DFT results

Crystal & Space group & System & Functional & Remark & Result \\
\hline
O$_{2}$(ads) on HfN(100) with Hf/N termination & - & - & r2SCAN+rVV10//rev-vdW-DF2 & the same calculation in rev-vdW-DF2 missed its lab check; the program warned about an electronic state & adsorption energy (negative if bound) -4.48 eV; formation energy (against H2O(g) and H2(g)) 0.49 eV \\
HI adsorbed on Si-terminated TiSi(210) (axes b < c < a) & - & - & rev-vdW-DF2 & - & shortest bond from adsorbate I to surface Ti 2.88 Å; I-H bond length within the adsorbate 1.67 Å \\
atomic H adsorbed on fluorinated rutile GeO2(110), with 5.6 terminal F and 5.6 bridging F per nm² & - & coverage 0.93 per nm² & r2SCAN+rVV10 & a self-trapped state could be lower; the gap nearly closes, so it's sensitive to the cell and method & nonlocal dispersion term of the adsorption energy -0.01 eV; zero-point energy change on adsorption 0.27 eV; highest harmonic wavenumber of the adsorbate 2069 cm-1 \\
wurtzite ZnO & P63mc & vacancy of O next to a vacancy of O, net spin 1 μB at charge +3 and 0 μB at charge +2 & HISS & one charge is never the lowest (negative U); the pair isn't bound at some charges; such barriers missed their lab check, and real ones can be far lower & Marcus capture barrier (electron capture at charge +3) 0.30 eV; classical capture barrier from the configuration-coordinate curves (hole capture at charge +2) 0.01 eV; Marcus capture barrier (hole capture at charge +2) 0.01 eV \\
interstitial O at the coincidence interface of Si-terminated CoSi2(111) with Ti(0001) & - & most stable site, one solute atom per 0.86 nm², matched at 7:12 surface cells, rotated by 10.9°, Ti strained by -2.2% and -2.2% & DFT-r2SCAN & an idealized interface, with no sites tried inside the Ti; the partner has distorted; the host has moments that may be an artifact; the interface was relaxed in a higher electronic state & shortest O-Ti distance from the solute 2.10 Å; Voronoi volume of the O solute 9.6 Å³ \\
pristine TiN (100) facet & - & Hf atom (bonded to 4 Br, and to N of the surface) of intact adsorbed HfBr4, coverage 0.86 per nm² & r2SCAN ΔSCF on r2SCAN+rVV10 geometries & its lab check passed, but had no case like this; its calibration, in a metal, may not carry over; less sure for a transition metal in a compound & core-level Hf 4f7/2 binding energy (from the Fermi level, calibrated to one measured line) 15.95 eV \\
amorphous HfO2 with 6.7 F per nm² & - & reaction Hf(NH3)* + 4 F* → Hf vacancy + HfF4(NH3)(g) at a top Hf atom (originally bonded to 5 F and 1 O), 1.19 nm² cell & rev-vdW-DF2//r2SCAN+rVV10 & not checked against measurements; a state may be metastable; one patch of a glass that a learned potential made; the surface is metastable, as it has a lower form & desorption energy of the etch product 3.65 eV \\
aqueous-phase B–O cleavage of the borosilicate glass model BF$_{2}$–OSi(OH)$_{3}$ by the HF/H$_{3}$O⁺ combination & - & 3 further explicit waters, etchant at 1 mol/L, its parts already together, associative path & ωB97M-V/C-PCM//B3LYP-D4 & this method missed its lab check; rough, as its top isn't a saddle & Gibbs energy barrier at 25 °C (largest rise from the reactants or any minimum reached first) 47.6 kJ/mol; log10 of the Eyring rate per bond in s⁻¹ (25 °C, 1 mol/L of preassociated etchant) 4.5 \\
CH$_{2}$NH$_{2}$* dissociation into CH$_{2}$* and NH$_{2}$* on Ni(111) & - & - & RPBE//rev-vdW-DF2 & not checked against measurements & reaction energy (each species adsorbed separately) 0.05 eV \\
w-AlN with 25% Y on the cation sublattice, ordered as complete columns parallel to c & - & stress-free, Al36Y12N48 cell & DFT-HSE06 & not checked against measurements & lattice constant a 3.286 Å; lattice constant c 5.101 Å \\
a shorted capacitor of polar (Pca21) ZrO2 (001) between N-ended VN(111) electrodes & - & 8 cation planes thick, rock-salt VN strained to fit the film, abrupt single-domain model, polarization counted from cubic fluorite, planes counted from the interface that the polarization points away from & r2SCAN+rVV10 & not checked against measurements; the electrode is strained by up to 5.0%; an electrode reconstructed & out-of-plane polar cation-anion offset in cation plane 2 0.31 Å; out-of-plane polar cation-anion offset in cation plane 3 0.33 Å; out-of-plane polar cation-anion offset in cation plane 4 0.33 Å; out-of-plane polar cation-anion offset in cation plane 5 0.34 Å; out-of-plane polar cation-anion offset in cation plane 6 0.35 Å; out-of-plane polar cation-anion offset in cation plane 7 0.35 Å \\
gaseous [CoCl2]2 & - & - & PBE0-D3(BJ) & a ground state's spin is unsure & dipole moment 0.02 D; HOMO energy -8.76 eV; calculated HOMO-LUMO gap 5.15 eV; zero-point energy 13.9 kJ/mol; standard entropy at 298 K 431 J/(mol K); harmonic wavenumber of the strongest infrared band 435 cm-1 \\
electron-induced dipolar dissociation of gaseous TaCl$_{4}$Br into Br⁻ and TaCl$_{4}$⁺ & - & - & r2SCAN-D4//ωB97X-D3(BJ) & not checked against measurements & thermochemical threshold energy at 0 K 6.80 eV \\
helium–yttrium neutral-atom pair in isolation & - & lowest electronic state found, spin-unrestricted & scalar-relativistic LDA & unlike r2SCAN's & net number of unpaired spins (0.9 Å apart) 1 \\
SiO$_{2}$ in a low-density amorphous state & - & one He atom, at one cell's bottleneck, centred 3.31 Å from the nearest atom of the undisturbed glass, closest contact He to O 3.30 Å & r2SCAN+rVV10 & not checked against measurements; the glass is a bond-switching model; the top is approximate, as no saddle converged & barrier to permeation (highest point of the easiest path through the glass, relative to the free gas) -0.02 eV; barrier to diffusion (highest point of the easiest path through the glass, relative to the lowest site) 0.01 eV; zero-point correction to the barrier to permeation 0.01 eV \\
interstitial H in amorphous Ga-Zn oxide (Ga:Zn = 2:1) & - & 168-atom sample no. 4 & DD-PBE0 + transition-state theory with r2SCAN prefactors & a learned potential made the glass; the activation energy is too high, to judge by measurements & activation energy of the defect's diffusivity (charge +1, 100 to 400 °C) 1.43 eV; log10 of the diffusivity's Arrhenius prefactor in cm²/s (charge +1, 100 to 400 °C) -0.6 \\
NO adsorbed on bare Ir(111) & - & coverage 0.98 per nm², intact & rev-vdW-DF2 & - & shortest bond from adsorbate N to surface Ir 2.07 Å \\
technetium–ruthenium neutral-atom pair in isolation & - & lowest electronic state found, classical scattering by the repulsive part of the potential, Ru striking Tc at rest, by laboratory energy & scalar-relativistic r2SCAN & not checked against measurements & nuclear stopping cross section (at 203 eV) 445 eV Å²; nuclear stopping cross section (at 610 eV) 908 eV Å²; nuclear stopping cross section (at 2032 eV) 1800 eV Å²; nuclear stopping cross section (at 6097 eV) 2910 eV Å² \\
isolated slab of 6 cation layers cleaved from bulk α-Ga$_{2}$O$_{3}$ (corundum, R$\bar{3}$c) along the (0001) plane & - & indexed on a 5.0 × 5.0 × 13.4 Å cell, bare & r2SCAN+rVV10 & the same calculation in HSE06 missed its lab check; the k-mesh can miss a band edge & ionisation energy (from the bulk band edge, mean of both faces) 7.24 eV \\
bare Ru(0001) surface & - & reaction FC6H4NH2 → C6H5FN* + H* (by C-H scission), 1.01 nm² cell & RPBE//r2SCAN+rVV10 & r2SCAN+rVV10 missed its lab check on barriers & activation barrier (from the adsorbed state) 0.92 eV; transition-state energy (relative to the separated reactants) 0.20 eV \\
dissociative electron attachment to gas-phase CFCl yielding Cl⁻ and CF & - & - & B2GP-PLYP-D3(BJ)//ωB97X-D3(BJ) & not checked against measurements & thermochemical threshold energy at 0 K -0.23 eV \\
CoSi$_{2}$(111) (bare, Si-Co-Si termination) & - & surface Si atom (bonded to 2 Co, and to N of the adsorbate; 0.1 Å above the adsorbate-free surface's top heavy atom; one of 2 alike) beside adsorbed atomic N, coverage 0.91 per nm² & r2SCAN ΔSCF on r2SCAN+rVV10 geometries & its lab check passed, but had no case like this; a bond of the surface opens & core-level Si 2p3/2 binding energy (from the Fermi level, calibrated to one measured line) 99.35 eV; core-level Si 2p3/2 binding-energy shift (relative to the substrate's own line) -0.04 eV; initial-state part of the Si 2p3/2 shift (relative to the substrate's own line) 0.12 eV; final-state (screening) part of the Si 2p3/2 shift (relative to the substrate's own line) -0.16 eV \\
non-crystalline Hf$_{2}$Si$_{2}$O$_{5}$N$_{2}$ & - & reaction Si-O + HF → Si-F + H-O of one molecule with one Si-O bond, lowest found in a search over such bonds & r2SCAN+rVV10 & barely checked against measurements; a learned potential made the glass; probably about 0.2 eV too low, to judge by coupled cluster on molecules; the search is unsure in glasses with a metal; the molecule may have easier ways to react; the attacked bond doesn't fully break & transition-state energy (relative to the free gas and the empty glass) -0.52 eV \\
Sc-doped wurtzite AlN with Sc on 50% of cation sites, filling adjacent (0001) planes one after another & - & stress-free, Al24Sc24N48 cell & DFT-PBEsol & - & longitudinal sound speed along c at open circuit 8.27 km/s \\